Computed values

Within rev-vdW-DF2//r²SCAN+rVV10, the reaction MoCl5 → MoCl4* + Cl* at a full inhibitor layer of ethanol (bound by EtOH + OH* → C2H5O* + H2O; 4.7 per nm²) on amorphous Ta2O5 with 4.7 OH per nm² (1.27 nm² cell) (remark: not checked against measurements; in the adsorbed product the ligand only bridges to the surface; one patch of a glass that a learned potential made; the slab has a lower form) is found to have a final-state energy with products adsorbed, relative to reactants at infinite separation of 0.04 eV.
the reaction CH3CCC(CH3)O* → CH3C(O)CCCH2* + H* on Ru/Si-terminated CsCl-type RuSi(110) was studied in r²SCAN+rVV10//rev-vdW-DF2 (remark: not checked against measurements), where its energy change of the surface reaction, each species adsorbed on its own equals 0.28 eV.
Within optB88-vdW//rev-vdW-DF2, the reaction Al(N(CH3)2)(CH3)* → Al(N(CH3)2)* + CH3* on Mo(321) (remark: this method puts whole depositions too far uphill) is found to have an energy change of the surface reaction, each species adsorbed on its own of -0.66 eV.
Within optB88-vdW//rev-vdW-DF2, the surface reaction CH<sub>2</sub>C(O)CHCC_ads → CCCHCO_ads + CH<sub>2</sub>_ads over Co(0001) (remark: not checked against measurements) is found to have an energy change of the surface reaction, each species adsorbed on its own of 0.42 eV.
Within rev-vdW-DF2//r²SCAN+rVV10, the etch step *ReO2 + *O → ReO3(g) (the Re is an adatom, and takes O from the terrace) on Re(0001) with 8.6×10¹⁴ O/cm² on its terrace (simulation cell with a 1.05 nm² cross-section parallel to the surface) (remark: not checked against measurements) is found to have a surface reaction energy before product desorption of 0.67 eV and a reaction energy to the adsorbed product in its most stable configuration found of 0.56 eV.
the reaction SiH3N(C(CH3)(NCH3))(CH3)* → SiH2N(C(CH3)(NCH3))(CH3)* + H* on Si-terminated NiSi2(111) was studied in RPBE//rev-vdW-DF2 (remark: not checked against measurements), where its energy change of the surface reaction, each species adsorbed on its own equals -0.84 eV.
the reaction Mo(CO)5* → Mo(CO)4* + CO* on Si-terminated tetragonal MoSi2(112) was studied in r²SCAN+rVV10//rev-vdW-DF2 (remark: this method puts whole depositions too far uphill), where its energy change of the surface reaction, each species adsorbed on its own equals -0.39 eV.
The reaction In-O + HF → In-F + H-O of one molecule with one In-O bond in amorphous-phase In<sub>2</sub>O<sub>3</sub> (attack on In bonded to 6 O, cleaving one typical 2.14 Å bond to O that links 3 In, at 100° and 118° to that bond) was studied in r²SCAN on r²SCAN+rVV10 geometries (remark: the same calculation in r2SCAN+rVV10 missed its lab check on reaction energies; a learned potential made the glass; other bonds change too; the search is unsure in glasses with a metal; the molecule falls apart with no barrier; the attacked bond doesn't fully break), where its ΔE<sub>rxn</sub> (vs. free molecule + empty glass, negative = favourable) equals 0.14 eV.
Within optB88-vdW//r²SCAN+rVV10, the reaction O-H* + Ru(tmm)(CO)3 → O-Ru(CO)3(tmm·H)* (Ru(tmm)(CO)3 = tricarbonyl(trimethylenemethane)ruthenium) at a full inhibitor layer of butanethiol (bound by BuSH + OH* → C4H9S* + H2O; 3.8 per nm²), less one molecule per cell, on model Ru native oxide: disordered RuO<sub>2</sub> overlayer on Ru(0001), 3.8 OH per nm² (cell footprint 1.57 nm²) (remark: not checked against measurements; its electronic state is in doubt; one patch of a glass that a learned potential made; the reference layer relaxed to a lower form) is found to have a final-state energy with products adsorbed, relative to reactants at infinite separation of 0.71 eV.
the reaction Co(Cp)* → Co(cyclo[CCHCHCHCH])* + H* on Al/Co-terminated CoAl(110) was studied in RPBE//rev-vdW-DF2 (remark: this method puts whole depositions too far uphill; may include the slab's own magnetism), where its energy change of the surface reaction, each species adsorbed on its own equals 0.63 eV.
Within rev-vdW-DF2, the reaction CH3N* → CH2N* + H* on Si-terminated PtSi(011) (axes b < a < c) (remark: not checked against measurements; the surface itself rearranges) is found to have an energy change of the surface reaction, each species adsorbed on its own of -0.37 eV.
Within r²SCAN on r²SCAN+rVV10 geometries, the reaction Si-O + H2 → Si-H + H-O of one molecule with one Si-O bond in low-k organosilicate glass (SiCOH) with a 1:1 CH3:Si ratio (Si<sub>22</sub>C<sub>22</sub>O<sub>33</sub>H<sub>66</sub> supercell) (at one Si–O–Si linkage of 132°, 1.63 Å breaking bond selected for a low-energy saddle point, target Si bonded to 3 O and 1 C, leaving O to 2 Si) (remark: the same calculation in r2SCAN+rVV10 missed its lab check on reaction energies; the glass is a bond-switching model) is found to have a ΔE<sub>rxn</sub> (vs. free molecule + empty glass, negative = favourable) of 1.36 eV.
the reaction CH<sub>4</sub>* → CH<sub>3</sub>* + H* on Ir(111) precovered with 7.8 CH<sub>3</sub> per nm² (1.03 nm² of surface per periodic cell) was studied in RPBE//rev-vdW-DF2 (remark: not checked against measurements), where its energy change of the surface reaction, each species adsorbed on its own equals 2.11 eV.
The reaction [C6H5N]H* + Ta(NMe2)5 → [C6H5N]Ta(NMe2)4* + HNMe2 (Ta(NMe2)5 = pentakis(dimethylamido)tantalum) at a full inhibitor layer of aniline (bound by aniline → C6H6N* + ½ H2; 2.0 per nm²) on bare (110) face of tungsten (cell footprint 1.48 nm²) was studied in rev-vdW-DF2//r²SCAN+rVV10 (remark: not checked against measurements), where its final-state energy with products adsorbed, relative to reactants at infinite separation equals -0.46 eV and its overall energy change of reaction from isolated reactants to isolated products equals -0.49 eV.
cyclo[C(C(CH)(CH<sub>3</sub>))CHCHC(CH<sub>2</sub>)CHCH]* + O* → cyclo[C(C(C)(CH<sub>3</sub>))CHCHC(CH<sub>2</sub>)CHCH]* + OH* on Ru(0001) was studied in rev-vdW-DF2 (remark: not checked against measurements), where its energy change of the surface reaction, each species adsorbed on its own equals 0.38 eV.
The reaction Cl* + H* → HCl(g) (recombinative desorption; both atoms leave one Ge atom) with both atoms from the first of two neighbouring top atoms that aren't dimerised (GeH-Cl and GeH-H) on otherwise H-covered Si(001)-2×1, with its top two layers of Ge (cell cross-section 2.36 nm² parallel to the surface) was studied in HSE06-D3(BJ)//r²SCAN+rVV10 (remark: not checked against measurements), where its energy of reaction to the separated products equals 1.42 eV, its ΔE<sub>rxn</sub> (adsorbed products, before desorption) equals 1.18 eV and its desorption energy of the gaseous product equals 0.25 eV.
the reaction CH2CHCHC* → CHCHCHC* + H* on Si-terminated NbSi2(10-12) was studied in optB88-vdW//rev-vdW-DF2 (remark: not checked against measurements), where its energy change of the surface reaction, each species adsorbed on its own equals -0.42 eV.
Within r²SCAN+rVV10, the reaction MoF6 → MoF5* + F* on bare (111) face of platinum (cell footprint 1.07 nm²) (remark: not checked against measurements; its electronic state is in doubt) is found to have a final-state energy with products adsorbed, relative to reactants at infinite separation of 0.10 eV.
the dissociation of N<sub>2</sub>H<sub>4</sub>* into NH<sub>2</sub>NH* and H* on N-terminated ε-TaN(10-11) was studied in r²SCAN+rVV10//rev-vdW-DF2 (remark: not checked against measurements), where its energy change of the surface reaction, each species adsorbed on its own equals -1.53 eV.
Within optB88-vdW//rev-vdW-DF2, splitting of chemisorbed CCHCHCHCHC into adsorbed CCHCHCCHC and a hydrogen adatom on Si-terminated C54-type TiSi<sub>2</sub>(111) (remark: not checked against measurements; the surface itself rearranges) is found to have an energy change of the surface reaction, each species adsorbed on its own of 0.03 eV.
Br atom transfer from adsorbed SiBr<sub>2</sub>I to the Si-terminated (112) surface of tetragonal WSi<sub>2</sub>, leaving SiBrI* was studied in rev-vdW-DF2 (remark: not checked against measurements), where its energy change of the surface reaction, each species adsorbed on its own equals -0.52 eV.
SiH<sub>3</sub>F(a) → SiH<sub>2</sub>F(a) + H(a) on NiSi(111)-Ni/Si was studied in RPBE//rev-vdW-DF2 (remark: not checked against measurements), where its energy change of the surface reaction, each species adsorbed on its own equals -1.16 eV.
the reaction CCHCHCHCHCO* → CHCHCHCHC* + CO* on Rh(111) was studied in rev-vdW-DF2 (remark: not checked against measurements), where its energy change of the surface reaction, each species adsorbed on its own equals -0.70 eV.
The reaction BuSH → SBu* + H* (by S-H scission; BuSH = butanethiol) on monoclinic HfO<sub>2</sub>(001) (aminated, bridging NH<sub>2</sub>: 3.8 nm⁻², bridging OH: 3.8 nm⁻²) (cell footprint 1.06 nm²) was studied in optB88-vdW//r²SCAN+rVV10 (remark: not checked against measurements; the slab has a lower form), where its E(adsorbed products) − E(separated reactants), with the surface annealed equals -0.71 eV.